First-principles data

PbHfS$_{3}$ in Pnma by a photodiode's simulation (drift-diffusion, with HSE06's gap and AMSET on r2SCAN's bands) -> photodiode bandwidth 1.26 GHz, bandwidth-efficiency product 1.26 GHz, saturation current density 164.2 A/cm², quantum efficiency at 355 nm 100 %